Simulation summary

Formula; Symmetry; Case; Method; Remark; Result
NH2/NH-terminated β-Si3N4(0001) (6.0 NH2 nm⁻², 6.0 NH nm⁻²); -; band of the symmetric N-H stretch of hydrogen-bonded NH2 bonded to Si (one mode per cell) at the reacting site after the step N-H* + Hf(MeCp)2Me(OMe) → N-Hf(MeCp)2(OMe)* + CH4, in-plane cell area of 1.5 nm²; PBEsol; "such values missed their lab check in r2SCAN+rVV10; the product may have lower forms"; band position (harmonic approximation) 3308 1/cm
HfSiO4; I4_1/amd, No. 141; Al–P complex (AlSi–PSi), charge 0, Cs symmetry, local vibrational mode: the only one; r²SCAN; "its lab check passed, but had no case like this; may lie within the host's longitudinal optical band"; harmonic wavenumber ν̃ 1139 1/cm
gaseous MoCl(OH)⁻; -; sextet, anion of: chloro(hydroxo)molybdenum; ωB97X-D3(BJ); -; "harm. freq. (mode 1/6, ascending) 80 1/cm; harm. freq. (mode 2/6, ascending) 92 1/cm; harm. freq. (mode 3/6, ascending) 277 1/cm; harm. freq. (mode 4/6, ascending) 493 1/cm; harm. freq. (mode 5/6, ascending) 571 1/cm; harm. freq. (mode 6/6, ascending) 3889 1/cm"
bare molybdenum (110) substrate; -; "band of the antisymmetric C-H stretch of CH2 bonded to C and S (mixed with the antisymmetric C-H stretch of CH3 bonded to C; one mode per cell) at the reacting site after the step EtSH → SEt* + H* (EtSH dissociates at a bond to H), in-plane cell area of 1.1 nm²"; r2SCAN+rVV10; "such values missed their lab check in r2SCAN+rVV10; the product may have lower forms"; "band position (harmonic approximation) 3113 1/cm; ν_anh (Morse estimate) 2983 1/cm; harmonic frequency ω of the deuterated analog (D for H) 2310 1/cm"
amorphous SiO2 slab bearing 4.1 OH per square nanometer of surface; -; "band of the Hf-N stretch of N bonded to two C and Hf (mixed with the rock of CH3 bonded to C; 2 modes per cell) at the reacting site after the step O-H* + O-Hf(NEtMe)3* → (O)2Hf(NEtMe)2* + HNEtMe (earlier: Hf(NEtMe)4 binds at O-H and loses NEtMe as HNEtMe), in-plane cell area of 1.5 nm²"; rev-vdW-DF2; "such values missed their lab check in r2SCAN+rVV10; one small patch, and a learned potential made the glass; the product may have lower forms"; intensity-weighted band center in the harmonic approximation 567 1/cm
gaseous MgCl(SH)⁺; -; doublet, cation of: chloro(sulfanyl)magnesium; ωB97X-D3(BJ); -; "harm. freq. (mode 1/6, ascending) 49 1/cm; harm. freq. (mode 2/6, ascending) 53 1/cm; harm. freq. (mode 3/6, ascending) 247 1/cm; harm. freq. (mode 4/6, ascending) 545 1/cm; harm. freq. (mode 5/6, ascending) 591 1/cm; harm. freq. (mode 6/6, ascending) 2683 1/cm"
hydroxylated (-111) surface of monoclinic HfO2 with 2.3 terminal OH/nm² and 2.3 bridging OH/nm²; -; "band of the rock of CH3 bonded to C (mixed with the twist of CH2 bonded to C and S; C-C stretch of CH3 bonded to C; the higher in wavenumber of 2 such; 2 modes per cell) at the reacting site after the step OH* + EtSH → SEt* + H2O, in-plane cell area of 1.3 nm²"; r2SCAN+rVV10; "such values missed their lab check in r2SCAN+rVV10; the product may have lower forms"; "intensity-weighted band center in the harmonic approximation 1057 1/cm; harmonic frequency ω of the deuterated analog (D for H) 857 1/cm"
H-covered Ge(001)-2×1, with its top layer of Si; -; "band of the Si-H stretch of SiH2 bonded to two Ge (4 modes per cell) at the reacting site before the step H* + H* → H2(g) (with both atoms from the first of two neighbouring top atoms that aren't dimerised (SiH-H and SiH-H); each site atom also has an outer H), in-plane cell area of 2.6 nm²"; r2SCAN+rVV10; -; "intensity-weighted band center in the harmonic approximation 2169 1/cm; ν_anh (Morse estimate) 2090 1/cm; harmonic frequency ω of the deuterated analog (D for H) 1559 1/cm"
clean Si(001)-(2×1) surface; -; band of the antisymmetric Ge-H stretch of GeH3 bonded to Si (2 modes per cell) at the reacting site after the step GeH4(g) → GeH3* + H* (at the two atoms of one dimer (bare Si and bare Si)), in-plane cell area of 2.4 nm²; PBEsol; the product may have lower forms; intensity-weighted band center in the harmonic approximation 2087 1/cm
gaseous InH2F⁻; -; doublet, anion of: fluorodihydridoindium; ωB97X-D3(BJ); -; "harm. freq. (mode 1/6, ascending) 429 1/cm; harm. freq. (mode 2/6, ascending) 443 1/cm; harm. freq. (mode 3/6, ascending) 516 1/cm; harm. freq. (mode 4/6, ascending) 598 1/cm; harm. freq. (mode 5/6, ascending) 1547 1/cm; harm. freq. (mode 6/6, ascending) 1548 1/cm"
bare ruthenium (0001) substrate; -; gain peak (mostly the symmetric C-H stretch of CH3 bonded to C) in the infrared difference spectrum (after less before, reacting groups only, field normal to the surface, 20 cm-1 line width) of the step EtSH → SEt* + H* (EtSH dissociates at a bond to H), in-plane cell area of 1.0 nm²; r2SCAN+rVV10; "such values missed their lab check in r2SCAN+rVV10; the product may have lower forms"; band position (harmonic approximation) 3012 1/cm
gaseous NiCl2⁺; -; doublet, cation of: nickel dichloride; ωB97X-D3(BJ); a ground state's spin is unsure; "harm. freq. (mode 1/3, ascending) 177 1/cm; harm. freq. (mode 2/3, ascending) 355 1/cm; harm. freq. (mode 3/3, ascending) 420 1/cm"